First-principles data

| formula | space group | case | functional | remark | result |
|---|---|---|---|---|---|
| Ni5Al3 | No. 65 | off-stoichiometric with 0.2 at% extra Al, axes chosen so that a < b | RPBE + transition-state theory with r2SCAN vibrations | the same calculation in r2SCAN missed its lab check on diffusion in compounds; a lower path may exist | activation energy for net-transport (not tracer) diffusion of Ni along the a axis at 300 °C 1.98 eV; log₁₀(Da / cm² s⁻¹) for net Ni transport at 100 °C (non-tracer) -29.2; log₁₀(Da / cm² s⁻¹) for net Ni transport at 300 °C (non-tracer) -19.9; log₁₀(Da / cm² s⁻¹) for net Ni transport at 400 °C (non-tracer) -17.3 |
| dinickel silicide (Ni2Si) | No. 62 | 0.2 at% Ni above stoichiometry | RPBE + transition-state theory with r2SCAN vibrations | the same calculation in r2SCAN missed its lab check on diffusion in compounds; a lower path may exist | diffusion activation energy Q of Ni in the c direction at 300 °C (net atomic transport, not tracer) 2.03 eV; log10 D_Ni (cm²/s) at 100 °C, ∥ c, net transport, not tracer -28.6; log10 D_Ni (cm²/s) at 300 °C, ∥ c, net transport, not tracer -19.0; log10 D_Ni (cm²/s) at 400 °C, ∥ c, net transport, not tracer -16.3 |
| Al3Ni | Pnma | 0.2 at.% excess Al | PBEsol + transition-state theory with r2SCAN vibrations | the same calculation in r2SCAN missed its lab check on diffusion in compounds; leaves out a mechanism that could be faster; a lower path may exist | Ea of the net-transport (non-tracer) diffusivity of Ni along b at 300 °C 2.28 eV; log₁₀(Db / cm² s⁻¹) for net Ni transport at 100 °C (non-tracer) -33.2; log₁₀(Db / cm² s⁻¹) for net Ni transport at 300 °C (non-tracer) -22.5; log₁₀(Db / cm² s⁻¹) for net Ni transport at 400 °C (non-tracer) -19.5 |